Computed values

Formula & Space group & Method & Remark & Formation energy [eV per atom] \\
\hline
HgSnS2 & Amm2 & rev-vdW-DF2 & - & -0.3 \\
Ga1 Lu1 Sn2 & P4/nmm & DFT-HSE06 & - & -0.4 \\
Au3InBi & P3m1 & OFR2 & - & -0.1 \\
Fe2 Ni1 Pt2 Rh3 & Pmm2 & DFT-r2SCAN & - & -0.1 \\
Pt8 Ta1 & I4/mmm & PET-OMat-S (machine-learned potential) & - & -0.4 \\
Co2 Ge2 Ni1 & P4/mbm & DFT-PBEsol & - & -0.2 \\
HfPt2 & I4/mmm & SOGGA & - & -1.0 \\
Ag$_6$Si$_2$O$_7$ (silver pyrosilicate) & C2/m & MACE-MPA-0 (machine-learned potential) & - & -1.3 \\
Bi1 I6 Mg1 Tl1 & P312 & DFT-r2SCAN & - & -1.0 \\
Cl2 O6 P2 Zr1 & P$\bar{3}$m1 & MS0 & doubtful: it includes the strain energy of another functional's geometry & -2.5 \\
Ag2 Cl4 Zn1 & Ama2 & SevenNet-0 (machine-learned potential) & - & -0.8 \\
LuSi$_2$ (lutetium disilicide) & I4$_1$/amd & r2SCAN-L & doubtful: it includes the strain energy of another functional's geometry & -0.4 \\